[ωB97X-D3(BJ)] gaseous GeH(NMe2)2⁻, singlet, anion of: bis(dimethylamido)hydridogermanium: Ge–H distance (center to ligand) = 1.616 Å, Ge–N distance (center to ligand) = 1.949 Å, θ_H-Ge-N = 93 degrees, θ(N–Ge–N) = 104 degrees